yttrium interstitial in amorphous Ta3N5 (Fermi level at the middle of the band gap) was studied in r2SCAN+rVV10 on r2SCAN geometries (remark: not checked against measurements; a learned potential made the glass), where its most stable charge state equals 3 e.

Within HSE06 on r2SCAN geometries, Au on Ga's site at the Ga core of the 90° Shockley partial in GaAs in F-43m (Burgers vector 1/6⟨112⟩, line along ⟨110⟩, glide plane (111), core structure: glide set, with the double-period reconstruction, one defect per 16.0 Å of line) (remark: not checked against measurements) is found to have a most stable charge state at the dislocation core with the Fermi level at mid-gap of 0.00 e, a lowest-formation-energy charge state in the bulk crystal, E_F at midgap of -1 e, an ε(+2/0) − E_VBM,bulk at the core of 0.54 eV, a (+1/0) transition level above the bulk valence band maximum for the defect in bulk material of 0.02 eV, a (0/-1) transition level above the bulk valence band maximum for the defect in bulk material of 0.36 eV and a (-1/-2) transition level above the bulk valence band maximum for the defect in bulk material of 0.70 eV.

an extra Al atom in amorphous Ge2As3Se5 (Fermi level at mid-gap) was studied in HSE06 on r2SCAN geometries (remark: not checked against measurements; a learned potential made the glass; the guest binds to a flaw of the glass in some cells), where its most stable charge state equals 1 e.

cobalt interstitial in amorphous Ta2O5 (Fermi level at the middle of the band gap) was studied in HSE06 on r2SCAN geometries (remark: not checked against measurements; a learned potential made the glass), where its most stable charge state equals 2 e.

Within HSE06 on r2SCAN geometries, one excess W atom in hydrogenated a-SiCN at 21 at.% H (Fermi level at the middle of the band gap) (remark: not checked against measurements; the glass is a bond-switching model; no lower charge was tried; the guest binds to a flaw of the glass in some cells) is found to have a most stable charge state of 0.00 e.

Within HSE06 on r2SCAN geometries, an extra Y atom in amorphous silicon oxycarbide with 9% C and no H (Fermi level at mid-gap) (remark: not checked against measurements; the glass is a bond-switching model) is found to have a most stable charge state of 1 e.

tin interstitial in amorphous HfO2 (Fermi level at the middle of the band gap) was studied in DD-PBE0 on r2SCAN geometries (remark: not checked against measurements; a learned potential made the glass), where its most stable charge state equals 2 e.

Within HSE06 on r2SCAN geometries, substitutional Ge on the In site at a perfect screw dislocation in cubic indium monophosphide (InP) in No. 216 (Burgers vector 1/2⟨110⟩, line along ⟨110⟩, core structure: glide set, reconstructed with a double period, one defect per 16.7 Å of line) (remark: not checked against measurements) is found to have a most stable charge state at the dislocation core with the Fermi level at mid-gap of 1 e, a lowest-formation-energy charge state in the bulk crystal, E_F at midgap of 1 e and an ε(+1/-1) − E_VBM,bulk at the core of 1.13 eV.

Ir dopant on the Si lattice site at the Shockley partial with 30° between its line and Burgers vector in cubic elemental silicon (Si) in No. 227 (Burgers vector 1/6⟨112⟩, line along ⟨110⟩, glide plane (111), core structure: glide set, with its core atoms paired along the line, one defect per 15.4 Å of line) was studied in HSE06 on r2SCAN geometries (remark: not checked against measurements), where its most stable charge state at the dislocation core with the Fermi level at mid-gap equals -1 e, its lowest-formation-energy charge state in the bulk crystal, E_F at midgap equals 1 e, its ε(+1/0) − E_VBM,bulk at the core equals 0.27 eV, its ε(0/-1) − E_VBM,bulk at the core equals 0.33 eV, its (+1/0) transition level above the bulk valence band maximum for the defect in bulk material equals 0.61 eV and its (0/-1) transition level above the bulk valence band maximum for the defect in bulk material equals 0.93 eV.

Substitutional Nb on the Si site at the C core of the basal 30° Shockley partial dislocation in hexagonal carborundum (SiC) in No. 186 (4H polytype, Burgers vector 1/3⟨1-100⟩, line along ⟨11-20⟩, glide plane (0001), core structure: glide set, with its core atoms paired along the line, one defect per 12.3 Å of line) was studied in HSE06 on r2SCAN geometries (remark: not checked against measurements), where its most stable charge state at the dislocation core with the Fermi level at mid-gap equals -1 e, its lowest-formation-energy charge state in the bulk crystal, E_F at midgap equals 1 e, its ε(+1/-1) − E_VBM,bulk at the core equals 1.49 eV, its (+1/0) transition level above the bulk valence band maximum for the defect in bulk material equals 2.09 eV and its (0/-1) transition level above the bulk valence band maximum for the defect in bulk material equals 2.82 eV.

Bi dopant on the Ge lattice site at the Shockley partial with 90° between its line and Burgers vector in cubic germanium (Ge) in No. 227 (Burgers vector 1/6⟨112⟩, line along ⟨110⟩, glide plane (111), core structure: glide set, with the double-period reconstruction, one defect per 16.1 Å of line) was studied in HSE06 on r2SCAN geometries (remark: not checked against measurements; an electronic state is unsure), where its most stable charge state at the dislocation core with the Fermi level at mid-gap equals 1 e, its lowest-formation-energy charge state in the bulk crystal, E_F at midgap equals 1 e and its ε(+1/0) − E_VBM,bulk at the core equals 0.57 eV.

Within HSE06 on r2SCAN geometries, an extra Mg atom in amorphous La2Si2O7 (Fermi level at mid-gap) (remark: not checked against measurements; a learned potential made the glass) is found to have a most stable charge state of 2 e.

aluminum interstitial in amorphous La2Hf2O7 (Fermi level at the middle of the band gap) was studied in DD-PBE0 on r2SCAN geometries (remark: not checked against measurements; a learned potential made the glass), where its most stable charge state equals 3 e.

nickel interstitial in amorphous HfSiO4 (Fermi level at the middle of the band gap) was studied in r2SCAN+rVV10 on r2SCAN geometries (remark: not checked against measurements; a learned potential made the glass), where its most stable charge state equals 1 e.

Within PBEsol on r2SCAN geometries, iridium interstitial in amorphous Si2N2O (Fermi level at the middle of the band gap) (remark: not checked against measurements; a learned potential made the glass; no lower charge was tried; the guest binds to a flaw of the glass in some cells) is found to have a most stable charge state of -1 e.

Within HSE06 on r2SCAN geometries, V_Ga at the perfect basal screw dislocation in hexagonal gallium mononitride (GaN) in No. 186 (Burgers vector 1/3⟨11-20⟩, line along ⟨11-20⟩, core structure: shuffle set, in the middle of a six-membered ring, one defect per 12.7 Å of line) (remark: not checked against measurements) is found to have a most stable charge state at the dislocation core with the Fermi level at mid-gap of 0.00 e, a lowest-formation-energy charge state in the bulk crystal, E_F at midgap of -1 e, an ε(+3/+2) − E_VBM,bulk at the core of 1.04 eV, an ε(+2/0) − E_VBM,bulk at the core of 1.20 eV, an ε(0/-1) − E_VBM,bulk at the core of 1.98 eV and an ε(-1/-3) − E_VBM,bulk at the core of 2.58 eV.

an extra Ta atom in amorphous InGaZnO4 (Fermi level at mid-gap) was studied in DFT (r2SCAN) (remark: not checked against measurements; a learned potential made the glass; the cell was lower at charge +4, which isn't counted), where its most stable charge state equals 5 e.

Within HSE06 on r2SCAN geometries, substitutional Se on the N site at a mixed-type threading dislocation with b = a + c in hexagonal aluminium nitride (AlN) in No. 186 (slip vector 1/3⟨11-23⟩, slip plane (1-100), line sense [0001], minimum-energy core found, single defect in a cell 10.0 Å long along the line) (remark: not checked against measurements) is found to have a most stable charge state at the dislocation core with the Fermi level at mid-gap of 0.00 e, a lowest-formation-energy charge state in the bulk crystal, E_F at midgap of 1 e, an ε(+2/+1) − E_VBM,bulk at the core of 1.39 eV, an ε(+1/0) − E_VBM,bulk at the core of 2.60 eV, an ε(0/-1) − E_VBM,bulk at the core of 3.20 eV and a (+1/0) transition level above the bulk valence band maximum for the defect in bulk material of 5.23 eV.

gold interstitial in amorphous Al2O3 (Fermi level at the middle of the band gap) was studied in PBEsol on r2SCAN geometries (remark: not checked against measurements; a learned potential made the glass), where its most stable charge state equals 1 e.

Within HSE06 on r2SCAN geometries, an extra Ti atom in amorphous LaAlO3 (Fermi level at mid-gap) (remark: not checked against measurements; a learned potential made the glass) is found to have a most stable charge state of 4 e.

Zn on Ga's site at the Sb core of the 30° Shockley partial in GaSb in F-43m (Burgers vector 1/6⟨112⟩, line along ⟨110⟩, glide plane (111), core structure: glide set, with its core atoms paired along the line, one defect per 17.3 Å of line) was studied in HSE06 on r2SCAN geometries (remark: not checked against measurements; an electronic state is unsure), where its most stable charge state at the dislocation core with the Fermi level at mid-gap equals -1 e and its lowest-formation-energy charge state in the bulk crystal, E_F at midgap equals -1 e.

Within HSE06 on r2SCAN geometries, magnesium interstitial in amorphous Zn2SiO4 (Fermi level at the middle of the band gap) (remark: not checked against measurements; a learned potential made the glass) is found to have a most stable charge state of 2 e.

Within DD-PBE0 on r2SCAN geometries, an extra Pt atom in hydrogenated amorphous silicon nitride (SiN:H) with 20% H (Fermi level at mid-gap) (remark: not checked against measurements; the glass is a bond-switching model) is found to have a most stable charge state of 0.00 e.

Al on Cd's site at the Cd core of the Frank partial of interstitial type in cubic cadmium(II) telluride (CdTe) in No. 216 ((111) stacking fault bounded by a 1/3⟨111⟩ partial running along ⟨110⟩, minimum-energy core found, linear defect density 1 per 18.5 Å) was studied in HSE06 on r2SCAN geometries (remark: not checked against measurements), where its lowest-formation-energy charge state in the dislocation core, E_F − E_V = 65% of E_g equals 1 e and its lowest-formation-energy charge state in the bulk crystal, E_F − E_V = 65% of E_g equals 1 e.